formula  symmetry  system  functional  remark  apparent charge-carrier density from the modulus of the mean Hall constant at 295 K [×10²² cm⁻³]  Hall mobility per nm of mean free path at 295 K [cm² V⁻¹ s⁻¹]
strontium  Im-3m, #229  r²SCAN geometry  r2SCAN + Boltzmann transport with a constant mean free path  this method missed its lab check; the bands' parts of the mean Hall coefficient nearly cancel, so unequal scattering could change even its sign  6.02  0.402